[r2SCAN meta-GGA] Sc4Ru (R-3m): volume = 20.9 Å³ per atom